* CuBa₄ in #64: r²SCAN energy of formation 0.01 eV/atom
* Zr₂CSe MAX phase in #194, (101̄2) surface: r²SCAN+rVV10 surface energy 2.10 J/m2
* DyLiO₂ in #62: HSE (remark: 4f levels left out) computed least direct gap 6.30 eV, computed band gap with spin-orbit coupling 6.25 eV
* Ti₆PrAs₇O₂₄ in #1: HSE06 with spin-orbit coupling where it matters, over all directions (remark: without spin-orbit coupling) mean electron mass 3.40 m_e